r2SCAN run on Li3Fe3Sb2O12 (space group P1) finished: energy of formation = -1.68 eV/atom